First-principles data

r2SCAN gives the tetragonal Ba₃Gd₂O₇ (105) surface (space group I4/mmm) (terminated by a half layer of Ba, with BaGd₂O₂ beneath and, on the other side, terminated by a half layer of Ba, with 5 O beneath) an average surface energy of 0.79 J m-2 and an average isotropic surface stress (positive = tensile) of -0.4 N/m. r2SCAN+rVV10 with HSE06 band edges predicts that substitutional Br on the I site in monoclinic ReI₃ (rhenium triiodide) (space group P2₁/m) (site 2e at 0.46 0.25 0.56, in equilibrium with the phases into which the crystal would decompose) has a formation energy at the VBM for charge state 0 of 0.53 eV. r2SCAN with HSE06 band edges gives F on Te's site in marcasite-type RuTe2 (space group Pnnm) (in the growth that favours it most) a formation energy at the VBM for charge state +1 of 2.06 eV, a formation energy at the VBM for charge state 0 of 2.20 eV, a formation energy at the VBM for charge state -1 of 2.58 eV, a formation energy at the VBM for charge state -2 of 3.73 eV and a formation energy at the VBM for charge state -3 of 5.22 eV. HSE06 gives Ir on Ag's site in AgIr(SO4)2 (space group C2/m) (remark: further charges may be stable) a charge-state transition level (0/+1) referenced to the VBM of 1.69 eV and a charge-state transition level (0/+1) under the CBM of 1.93 eV. r2SCAN predicts that the (110) surface of B2 ScCu (space group Pm-3m) (ending in ScCu over ScCu) has a work function φ of 3.60 eV. r2SCAN with HSE06 band edges predicts that Ti on Al's site in zinc-blende AlAs (space group F-43m) (in the growth that favours it most) has a formation energy at the VBM for charge state +1 of 0.71 eV, a formation energy at the VBM for charge state 0 of 1.72 eV and a formation energy at the VBM for charge state -1 of 3.53 eV. HSE06 gives the orthorhombic yttrium tungstate (011) surface (terminated by O (out of 3 O), with O, WO, O, O, O, 2 O (out of 3 O) and O beneath, from the bulk band edges) a CBM depth below vacuum of 3.35 eV. HSE06 predicts that a Ba–Mg defect pair (Ba_Hf–Mg_Hf) in m-hafnia has an E_b (Fermi energy at mid-gap, energy cost of separating the pair) of -0.31 eV and an E_b (Fermi energy at the conduction band edge, energy cost of separating the pair) of -0.31 eV. DD-RSH-CAM gives Au on Zr's site in monoclinic ZrO2 (space group P21/c) a ZPL for capture of a valence-band hole (initial charge state -2) of 3.63 eV, a relaxation energy for hole capture in charge state -2 of 1.36 eV, a mean energy of the phonons coupled to hole capture by a centre of charge -2 of 65 meV, a lower-bound estimate of the Huang–Rhys parameter S for hole trapping in charge state -2 of 20.8, a classical activation barrier to radiationless hole capture at a centre of charge -2 of 0.95 eV and a luminescence peak if a centre of charge -2 captures a hole radiatively of 2.27 eV. r2SCAN gives the orthorhombic TmPdGa₂ (110) surface (space group Cmcm) (terminated by 2 Ga, with Pd beneath) a work function φ of 4.58 eV. r2SCAN predicts that the hexagonal BaAlGe (0001) surface (space group P-6m2) (AlGe-terminated, with Ba beneath) has a work function φ of 4.55 eV. r2SCAN predicts that the tetragonal Zr₅AlPb₂ (100) surface (space group I4/mcm) (Zr-terminated, with Pb beneath) has a vertical relaxation of surface zirconium (negative towards the centre of the slab) of -0.32 Å. r2SCAN gives the monoclinic RbSm(CO₃)₂ (110) surface (space group C2/c) (O-terminated, with Rb beneath) an E_surf of 0.51 J m-2. HSE06 predicts that the triclinic Bi₄O₇ (110) surface (space group P-1) (Bi-terminated, with O beneath, from the bulk band edges) has a CBM depth below vacuum of 3.35 eV. r2SCAN predicts that a random alloy of Ti₀.₅Ru₀.₅ (space group P6₃/mmc) (remark: The cell didn't keep the structure that is given, since the atoms of one kind of site moved 0.44 Å together, its atoms lie 0.43 Å (rms) from their sites and it was strained by 11%, so its values are those of a distorted form) has an atomic volume of 14.8 Å³ per atom. r2SCAN gives a self-trapped hole in M-yttrium niobate an energy gain of the trapped state over the delocalized state of 0.35 eV, an energy level above the valence band maximum of 1.26 eV and a distortion energy E_dist of 0.91 eV.